Calculated properties

ωB97X-D3(BJ) run on gas-phase addition Ta((CH3)3CN)(N(CH3)2)3 + H2 → TaH((CH3)3CNH)(N(CH3)2)3 finished: q(Ta) (Hirshfeld, reactant 1) = 0.67 e, d(H–H) of the reacting bond in the second reactant = 0.76 Å, Mayer bond order of the reacting H–H bond in the second reactant = 1.00